Computed values

1. CuSiO3 in Pmma: r²SCAN+U+rVV10, by a search for non-collinear orders net magnetisation with non-collinear spins allowed 0.00 μB per formula unit
2. MoCuSi₂ in C2/m, #12: r2SCAN meta-GGA calculated band gap Eg 0.00 eV
3. Cu₂FeAlO₅ in P1̄, #2: r²SCAN+U atomic volume 10.2 Å³ per atom
4. Li₂Sc₄HfV₂N₈ in P3m1, #156: r2SCAN meta-GGA (remark: the magnetic order is undecided) largest atomic magnetic moment 1.31 μ_B, saturation magnetic polarisation Js 0.00 T, spin polarization ratio at the Fermi energy (absolute value) 0.00 %, E(lowest non-FM order) − E(FM) -78 meV per magnetic atom
5. ZrTiCr₂Mn₂ in Imm2, #44: r2SCAN meta-GGA bulk modulus B0 88 GPa
6. CoCrZrO₅ in P2₁/c, #14: r²SCAN+U energy relative to the most stable decomposition products 78 meV atom⁻¹
7. SrZnSb₃ in C2/m, #12: r2SCAN meta-GGA D_calc 5.90 g/cm3, energy relative to the most stable decomposition products 82 meV atom⁻¹, cohesive energy 2.65 eV/atom, DOS(EF) 0.20 per eV per atom
8. Cu₅AlO₄ in P1̄, #2: r2SCAN meta-GGA D_calc 6.38 g/cm3, energy relative to the most stable decomposition products 45 meV atom⁻¹, cohesive energy 4.62 eV/atom, DOS(EF) 0.10 per eV per atom